DFT results

Compound, Space group, Theory, Volume [Å³ per atom]
Ti2HfSiO8, Imm2, MACE-MPA-0 (machine-learned potential), 10.4
Ta4GaC2As, P-6m2, hybrid DFT (HSE06), 14.1